DFT results

hexagonal lanthanum sesquioxide, defect pair of a Si substitutional on La and an Y substitutional on La, charge 0, spin 1/2, about Cs symmetry, nucleus: Y with 7 O at 2.19 to 2.96 Å and 1 Si at 3.19 Å, part of the defect and with the most spin by HSE06 (remark: this charge is never the stable one; the isotropic part lacks core polarization) -> ⁸⁹Y principal hyperfine coupling constant (smallest in magnitude) -15.6 MHz, ⁸⁹Y principal hyperfine coupling constant (intermediate in magnitude) -17.0 MHz, yttrium-89 principal hyperfine coupling of greatest magnitude -19.2 MHz